First-principles data

NiSiSe, (100) slab, thickness: approx. 8 Å
functional: HSE06
theoretical smallest direct gap: 0.401 eV

orthorhombic Pb2SnS3 (space group #71)
functional: TASK
theoretical smallest direct gap: 0.866 eV

monoclinic Hf2ZrSnS8 (space group #6)
functional: HSE06+D3(BJ)
theoretical smallest direct gap: 2.000 eV

hexagonal silver fluoride (space group #194), (10-10) surface plane, 13.2-Å-thick slab
functional: HSE06
remark: doubtful
theoretical smallest direct gap: 1.285 eV
experimental value: bulk AgF (Fm-3m): smallest direct gap 4.63 eV (single crystal, direct transition at zone centre)

Ag2HgGeSe3Te (space group Cm), (010) surface, 4.2 Å film
functional: LDA
theoretical smallest direct gap: 1.556 eV

CdGa4Sb4S (space group R3m)
functional: r²SCAN
theoretical smallest direct gap: 0.367 eV

B4PAs2Sb (space group Cm), (010) surface, 6.8 Å film
functional: HISS+SOC
theoretical smallest direct gap: 1.891 eV

tetragonal Li4OBr2 (space group #139), (100) surface plane, 9.7-Å-thick slab
functional: HSE06
theoretical smallest direct gap: 5.159 eV